Calculated properties

* amorphous phase of In-Ga-Zn-O with 2:1:3 cation stoichiometry, O atom (bonded to 1 In, 1 Ga and 1 Zn; 3.79 Å from the defect) (the lower in shift of 2 such) at interstitial H (charge +1; as a hydroxyl; nearest metals Zn at 2.5 Å, Zn at 2.5 Å, Zn at 2.6 Å, In at 2.7 Å and In at 3.2 Å): r²SCAN (remark: not checked against measurements; a learned potential made the glass; includes a lasting rearrangement of the glass; without the cell's charged background, about 0.2 eV higher per unit of positive charge; with the core hole its sign may differ) initial-state O 1s binding-energy shift (relative to its element's mean in the defect-free film) -0.23 eV, initial-state O 1s binding-energy shift (relative to the same atom without the defect) 0.10 eV
* a parallel bilayer of MgBr2 on HfSe2 in AbC AbC stacking, sites lettered from the bottom, anions in capitals, strained to a common lattice: optB86b-vdW (remark: not checked against measurements) electrostatic potential step (vacuum above minus below) 129.5 mV, interlayer shear mode of rigid layers 14.8 cm-1, interlayer breathing mode of rigid layers 29.7 cm-1
* elementary step AlHCl* + * → AlCl* + H* on Ni₂Al₃(101̄1) with Al termination: r2SCAN+rVV10//rev-vdW-DF2 (remark: this method puts whole depositions too far uphill) reaction energy (each species adsorbed separately) -0.19 eV
* Ca-Si co-doped h-BN-like Al₀.₆₇Sc₀.₃₃N (2.08% Ca, 2.08% Si of cation sites), constrained to be planar, σ = 0, single SQS configuration, Al₃₀Sc₁₆SiCaN₄₈: r²SCAN (remark: not checked against measurements) lattice constant a 3.449 Å, lattice constant c 4.287 Å